First-principles data

r2SCAN meta-GGA run on B2 Ge1 Rh5 Y2 (P4/mbm) finished: minimum Rh–B interatomic distance = 2.26 angstrom, minimum Rh–Ge interatomic distance = 2.68 angstrom, minimum Y–B interatomic distance = 2.68 angstrom
r2SCAN meta-GGA run on Ba3 Li1 O6 Tc1 (C2/c) finished: minimum Tc–O interatomic distance = 1.95 angstrom, minimum Li–O interatomic distance = 2.16 angstrom, minimum Ba–O interatomic distance = 2.62 angstrom
r2SCAN+rVV10 run on LaCuTe2 (P2/m) finished: minimum Cu–Te interatomic distance = 2.62 angstrom, minimum La–Te interatomic distance = 3.21 angstrom
r2SCAN meta-GGA run on B1 S5 Th6 (C2/m) finished: minimum Th–B interatomic distance = 2.72 angstrom, minimum Th–S interatomic distance = 2.87 angstrom